First-principles data

PBEsol on r²SCAN geometries gives beryllium diffusing by the vacancy mechanism in tungsten (Im$\bar{3}$m, No. 229) (substitutional on the W site, paired with V_W) (remark: not checked against measurements) a barrier to long-range 3D migration of 1.74 eV, a highest transition-state energy among the impurity hops, referenced to the ground-state impurity–vacancy complex of 0.30 eV and a solute–vacancy binding energy (positive = attractive) of 0.01 eV.
r²SCAN+rVV10 gives the etch step (*Ge)GeF3 + Br(g) → *Ge• + GeBrF3(g) (Br• breaking the last Ge-Ge back bond; once the site has reacted with 2 F2) on Ge(110), with one F on each top Ge atom (1.36 nm² cell) (remark: not checked against measurements; without the halogen atom's spin-orbit coupling) a pre-reaction adsorption energy, negative for a bound state of -0.18 eV.
HSE06 predicts that C on P's site next to P on In's site in zinc-blende InP (F-43m) (in its lowest form at each charge) has a relaxation volume of the defect with charge 0 of -36.7 Å^3, a minimum dE_f/dε over defect orientations for biaxial tensile strain in the (001) plane, charge state 0 of 127 meV/%, a biaxial strain coefficient of the defect formation energy ((001) plane, tensile positive), highest value over all orientations, charge state 0 of 158 meV/%, a rate of change of the formation energy with uniaxial-stress tensile strain along [110], q = 0, lowest value over orientations of 44 meV/% and a strain derivative of the defect formation energy for uniaxial stress along [110] (tensile strain positive), charge state 0, maximum over defect orientations of 105 meV/%.
PBEsol gives S substituting for Si at the coincidence interface of Si-terminated NiSi2(111) with Ta-terminated WC-type TaN(0001) (one solute atom per 0.88 nm², matched at 7:12 surface cells, rotated by 10.9°, TaN strained by -1% and -1%) (remark: the same calculation in r2SCAN missed its lab check; an idealized interface, with no sites tried inside the TaN; the conductor would break within itself first) a Rice-Wang embrittlement energy per solute atom, signed negative for embrittlers and positive for cohesion enhancers, solute ending up on the NiSi$_2$ fracture surface of -0.06 eV.
PBEsol ΔSCF on HSE06+D3(BJ) geometries gives a Hf atom (bonded to 5 O at 2.03 to 2.27 Å and 1 S at 2.48 Å; 2.0 Å from the defect's centre; 2.2 Å into the amorphous HfO2 from the interface) at an O vacancy (charge 0; 1.1 Å into the amorphous HfO2 from the interface) in a stack of a-HfO$_2$ on monolayer MoS$_2$ (remark: atoms' shifts narrowly missed their lab check; one small model of the interface; includes a wider rearrangement of the stack; atoms move off their sites; the frozen core made Hf's shifts 21% too large in test molecules) a Hf 4f binding energy shift relative to the average inside the defect-free amorphous HfO$_2$ of -0.13 eV, a Hf 4f initial-state shift with respect to the average binding energy in the interior of the amorphous HfO$_2$ without the defect of 0.12 eV and a Hf 4f CLS, screening part (ref. mean line inside defect-free a-HfO$_2$) of -0.25 eV.
binary-encounter-Bethe (BEB) theory on Hartree-Fock orbitals with an ωB97M-V threshold gives gaseous TiCl3(OEt) (name: trichloro(ethoxo)titanium) (remark: not checked against measurements) a σ$_{ion}$ (total, electron impact, 12 eV) of 0.172 Å² and a σ$_{ion}$ (total, electron impact, 15 eV) of 1.62 Å².
PBEsol predicts that the Zn atom at the coherent Ir/Ru interface with Ir(111) ∥ Ru(0001) (one solute per 0.77 nm² of interface, lattice-matched at 1:1 surface cells with a 0° twist, mismatch strain of 0.5% and 0.5% taken up by Ru) (remark: the same calculation in r2SCAN missed its lab check; an idealized interface, with no sites tried inside the Ru; the conductor would break within itself first) has a Rice-Wang change in work of separation per solute atom, solute on the Ir fracture surface (negative if embrittling) of -0.68 eV.
r²SCAN on HSE06 geometries predicts that iron in an interstitial position in gallium arsenide (charge +2, spin 2, about C3v symmetry, nucleus: Ga with 4 As at 2.43 to 2.54 Å and 1 Fe at 2.86 Å, 2.86 Å from the atom with the most spin, mean of 3 alike) has a spin-up minus spin-down electron count in the atom's Voronoi cell of 0.014 electrons.
PBEsol on r²SCAN geometries predicts that the recoil ejection of Cl from the surface of copper (110) (clean starting surface, added chlorine coverage 16.7 nm⁻²) (0.72 nm² slab at 0 K, Cl launched along the outward normal from 2.61 Å below the top atom, 2 bonds to substrate Cu) (remark: the same calculation in r2SCAN missed its lab check on differences between elements' cohesive energies) has a single-point removal energy of neutral Cl with no geometry optimization of 4.71 eV.
DD-PBE0 on HSE06 geometries predicts that La on Hf's site next to S on O's site in monoclinic HfO2 (P21/c) (charge 0, spin 1/2, on the O site with 3 Hf at a mean 2.08 Å, about C1 symmetry, nucleus: O with 3 Hf at 2.09 to 2.23 Å and 1 La at 2.42 Å, 3.01 Å from the atom with the most spin) (remark: this charge is never the stable one) has a ¹⁷O isotropic hyperfine coupling constant of -6.61 MHz, a uniaxial hyperfine constant b of the oxygen-17 nucleus (A∥ = a + 2b) of -3.78 MHz, a ¹⁷O NQCC of 0.86 MHz and a spin-up minus spin-down electron count in the atom's Voronoi cell of 0.026 electrons.
r²SCAN+rVV10 gives the reaction 1/2 Br2(g) → Br(surface) on initially bare Si$_{0.5}$Ge$_{0.5}$(100)-p(2×2) with buckled dimers after adsorption of 9.8 Br per nm² (1.23 nm² supercell) (remark: this method missed its lab check on metals; a rebuilt layer, which a real surface needn't reach; one random arrangement of the alloy) a ΔE$_r$ averaged over coverage from 0 to this value of -1.80 eV and an average ΔE of reaction over the coverage range from 8.2 per nm² to the present coverage of -1.22 eV.
HSE06-D3(BJ)//r²SCAN+rVV10 with a CCSD(T) cluster correction predicts that the etch step (*Si)2(*SiBr)SiBr + H2O(g) → (*Si)2(*SiBr)Si(OH) + HBr(g) (H2O replacing Br) on Br-terminated Si(100)-(2×1) (one Br per dimer atom) (cell area 1.18 nm²) (remark: not checked against measurements) has a pre-reaction adsorption energy (negative = favorable) of -0.23 eV, a reaction energy from separated reactants to separated products of 0.20 eV, a reaction energy before product desorption (relative to isolated reactants) of -0.08 eV and a desorption energy of the gas-phase product of 0.29 eV.
r²SCAN+rVV10 gives a single W adatom on Mo(110) with Zn in a quarter of its top layer (remark: the added element's arrangement is assumed) a nearest Mo neighbor distance at the minimum-energy binding site of 2.38 Å, a height above the topmost atom of the clean surface at the most stable adsorption site of 1.59 Å, a net atomic charge from Bader analysis at the most stable site of -0.18 e and an abs(μ$_{spin}$) on the adatom (Hirshfeld, lowest site) of 0.00 Bohr magnetons.
harmonic transition-state theory on r²SCAN+rVV10//rev-vdW-DF2 predicts that the reaction Al(CH3)3* → Al(CH3)2* + CH3* on Al/Ni-terminated NiAl(110) precovered with 2.4 dmap per nm² (1.64 nm² cell, dmap: 1-dimethylamino-2-propoxide) (remark: the same calculation in rev-vdW-DF2 missed its lab check on clean surfaces' barriers; the layer has a lower arrangement that the search missed; the saddle has no imaginary mode on a rigid slab; any barrier to entering the layer is left out) has a log₁₀ of the reaction probability per gas-surface collision at 300 °C, without blocking by the layer of -4.2.
HSE06 gives a regular Si-O bond near the interface of SiO2 on the polar faces of 4H-SiC (model 3) (0.2 Å into the amorphous SiO2 from interface 1, the Si face, (0001), of 4H-SiC against SiO2, total charge 0, reaction: Si-O + H2O → Si-OH + H-O) (remark: one path at one site in one model; an end point may not be fully relaxed; not checked against measurements) an initial-state energy, E$_{IS}$, with the lone neutral site and H$_2$O in the gas phase as the energy zero of 0.00 eV and an energy of the final state with respect to the neutral site plus free H$_2$O of -0.23 eV.
r2SCAN predicts that diffusion of the pair of substitutional B and a vacancy on Si sites along the (211) twin boundary in C11b WSi2 (remark: not checked against measurements) has an E$_{segr}$ vs the same defect in bulk WSi$_2$ (<0 = bound) of -1.76 eV.
ωB97X-D3(BJ) gives gaseous Ge(hmds)2⁺ (doublet, cation of: bis(bis(trimethylsilyl)amido)germanium) a central atom–ligand distance d(Ge–N) of 1.775 Å and a N-Ge-N bond angle of 124 deg.
DD-PBE0 on HSE06 geometries gives gallium-site manganese in beta-gallium oxide (charge -1, spin 5/2, on the Ga site with 6 O at a mean 2.00 Å, about Cs symmetry, nucleus: Ga with 4 O at 1.80 to 1.87 Å, 3.37 Å from the atom with the most spin, mean of 2 alike) (remark: the isotropic part lacks core polarization) an isotropic hyperfine parameter a(⁶⁹Ga) of 8.36 MHz and a Ga-69 dipolar hyperfine constant A$_{dip}$ (A∥ = A$_{iso}$ + 2A_dip) of 0.50 MHz.
PBE0-D3(BJ)/SMD//B3LYP-D4 predicts that the aqueous cleavage of the Si-N bond of Si(NH2)(OH)2-NH2 (a cluster model of silicon nitride) by H2PO4⁻ (3 further explicit waters, etchant at 1 mol/L, associative path) (remark: this method missed its lab check; the change with temperature is unreliable; ωB97M-V's Si-N barriers are far below those from measured etch rates) has a per-bond log10 TST rate (rate in s⁻¹) for 1 M etchant at T = 80 °C of 7.7 and a per-bond log10 TST rate (rate in s⁻¹) for 1 M etchant at T = 160 °C of 6.9.
HSE06 on r²SCAN geometries gives an O atom (bonded to 3 In and 1 Zn; 2.80 Å from the defect) at interstitial H (charge +1; as a hydroxyl; nearest metals Zn at 2.4 Å, Zn at 2.5 Å, Zn at 2.5 Å, In at 2.8 Å and Zn at 2.9 Å) in amorphous In-Zn oxide (In:Zn = 2:1) (remark: such values missed their lab check; a learned potential made the glass; the sign means little, as η is near 1) a ¹⁷O quadrupolar coupling constant C_Q of -2.86 MHz.
LAK on r²SCAN geometries predicts that an O atom (bonded to 3 In and 1 Zn; 2.58 Å from the defect) at an O vacancy holding one H (charge +1; as H on metal; the missing O was bonded to 4 In; nearest metals In at 2.1 Å, In at 2.2 Å, In at 2.6 Å, In at 2.6 Å and In at 3.7 Å) in amorphous phase of In-Ga-Zn-O with 3:1:1 cation stoichiometry (remark: such values missed their lab check; a learned potential made the glass) has a ¹⁷O quadrupolar coupling constant C_Q of 2.54 MHz.
HSE06 predicts that aluminum-site magnesium neighboring oxygen-site fluorine in α-alumina (charge +1, spin 1/2, about C1 symmetry, nucleus: Al with 6 O at 1.85 to 1.95 Å, 1.94 Å from the atom with the most spin) (remark: HSE06, which gave the structure, may spread the hole too far) has a ²⁷Al quadrupolar coupling constant of 4.21 MHz, an asymmetry parameter of the electric-field-gradient (EFG) tensor of 0.54, a spin-up minus spin-down electron count in the atom's Voronoi cell of -0.005 electrons, a N$_s$↑ − N$_s$↓ in the atom's PAW sphere of -0.002 electrons, a net p-electron spin within the atom's projector augmented-wave sphere of -0.004 electrons and an atomic d spin population ρ$_d$ (PAW sphere) of -0.001 electrons.
HSE06 gives a regular hafnium–oxygen bond near the interface of HfO$_2$ on GaN(0001) (1.4 Å into the amorphous HfO2 from interface 1, the Ga face, (0001), of GaN against HfO2, total charge 0, reaction: among the atoms of Hf-O + H2, a step that breaks H-H and forms O-H, Hf-H and Hf-H) (remark: one path at one site in one model; a more direct path may be much lower; not checked against measurements) an E$_a$ (forward) of 0.93 eV and an E$_{TS}$ − E$_{FS}$ of 1.06 eV.
rev-vdW-DF2 predicts that the band of the O-H stretch of hydrogen-bonded OH bonded to two Zn (one mode per cell) at the reacting site after the step O-H* + O-ZnEt* → (O)2Zn* + C2H6 (earlier: ZnEt2 binds at O-H and loses Et as C2H6) on amorphous InGaZnO$_4$ slab bearing 6.9 OH per square nanometer of surface (1.2 nm² surface cell) (remark: such values missed their lab check in r2SCAN+rVV10; one small patch, and a learned potential made the glass; the product may have lower forms) has a harmonic frequency of 3475 cm⁻¹.
r²SCAN ΔSCF on r²SCAN+rVV10 geometries gives a C atom (bonded to 3 H and Al) of intact adsorbed AlMeCl2 on Ru(0001)-p(2×2)-O (θ = 1/4, hcp sites) (coverage 0.99 × 10¹⁴ cm⁻²) (remark: not checked against measurements; the hole is probably overscreened in this small cell) a core-level C 1s binding-energy shift (relative to C bonded to 3 H and Al in gaseous AlMeCl2, after adding the adsorbate-free surface's work function) of -1.49 eV and a final-state (screening) part of the C 1s shift (relative to C bonded to 3 H and Al in gaseous AlMeCl2, after adding the adsorbate-free surface's work function) of -1.41 eV.
HSE06//r²SCAN+rVV10 gives the reaction NH2(surface) + 1/2 F2(g) → F(surface) + 1/2 N2(g) + H2(g) on GaN(10$\bar{1}$0) with NH$_2$ singly capping each uppermost Ga and H singly capping each uppermost N, 4.1 NH$_2$ per nm² of which are substituted by F (0.99 nm² supercell) (remark: not checked against measurements) a ΔE$_r$ averaged over coverage from 0 to this value of -2.69 eV.
DLPNO-CCSD(T)/CBS//B3LYP-D4 plus ωB97M-V/SMD solvation with no outer waters gives the aqueous equilibrium [MoO3(HPO4)]²⁻ + H3PO4 + H2O ⇌ [MoO2(HPO4)(H2PO4)(OH)(H2O)]²⁻ (ligand, in any protonation state: phosphate) (remark: not checked against measurements, and ωB97M-V/SMD's mean absolute error on binding constants is 9.3 log units) a log_10 K (25 °C) of 3.6.
r2SCAN predicts that V_O defect in the interface region of Si$_2$N$_2$O on Si(001) (in a-Si$_2$N$_2$O 0.3 Å from interface 1, at a site bound to 2 Si, Fermi energy at the Si valence-band edge, against the isolated O$_2$ molecule) (remark: one site in one model; the carrier is trapped on other atoms nearby; not checked against measurements) has a formation energy (q = +1) of 5.38 eV.
r²SCAN+rVV10 gives a substrate-free Hf$_{0.5}$Zr$_{0.5}$O$_2$ film 6 cation layers thick, cut parallel to the (100) plane of the antipolar Pbca crystal (indexed with a = 10.0 Å, b = 5.2 Å, c = 5.1 Å, alternating Hf/Zr layers, coverage of 1 HCl per 27 Å² surface cell on each side) (remark: not checked against measurements) a cation sublattice layer spacing L1–L2 (L1 at the surface, both faces averaged) of 2.321 Å, a cation sublattice layer spacing L2–L3 (L1 at the surface, both faces averaged) of 2.701 Å and a cation sublattice layer spacing L3–L4 (L1 at the surface, both faces averaged) of 2.313 Å.
r²SCAN+rVV10 gives the etch step ClF3(g) → ClF2 (on 1 As and 1 In) + F (on 1 In) (ClF3 breaking its Cl-F bond) on bare InAs(110) (1.57 nm² cell) (remark: charges from the smooth valence density) an overall Bader (AIM) charge on the atoms of gas-phase origin with the products adsorbed on the surface of -1.42 e.
ωB97M-V/SMD//B3LYP-D4 gives the cleavage by aqueous HCl of the Sn–N bond in a SnF$_3$-NHSn(OH)$_3$ cluster modeling the oxidized surface of tin nitride (1 M pre-complexed etchant, +3 explicit H2O, new metal-ligand bond forms first) (remark: this method missed its lab check; includes the metal's uptake of water; the metal may hold too few waters; forms with a further bridge, which can be much lower, were left out) a Gibbs free energy of the reactant complex relative to the separated reactants at 25 °C of -159.7 kJ mol⁻¹, a free energy of the Sn–Cl bond-forming transition state TS1 relative to the isolated reactants at 25 °C of -126.6 kJ mol⁻¹, a G(intermediate) − G(separated reactants) at 25 °C (bond intact, new non-aqua ligand on the metal) of -214.6 kJ mol⁻¹ and a relative free energy of the product complex (PC) at 25 °C, with the sum of the isolated reactants set to zero of -213.6 kJ mol⁻¹.
r²SCAN with a full core hole gives an O atom (of a hydroxyl; neighbours Zn at 2.00 Å (which has 5 O), In at 2.24 Å (6 O), In at 2.32 Å (6 O); H at 0.990 Å; 0.99 Å from the defect) at interstitial H (charge +1; as a hydroxyl; nearest metals Zn at 2.5 Å, In at 2.8 Å, In at 2.9 Å, In at 3.0 Å and In at 3.0 Å) in amorphous phase of In-Ga-Zn-O with 10:1:1 cation stoichiometry (1 eV smearing, energy calibration from the experimental ZnO peak position) (remark: not checked against measurements; a learned potential made the glass; the structure isn't a minimum in HSE06; includes a lasting rearrangement of the glass) a X-ray absorption cross-section σ at O K-edge peak 1 of 2 of 0.81 Mb and an absolute height of the 2nd of 2 peaks in the oxygen K-edge absorption spectrum of 1.36 Mb.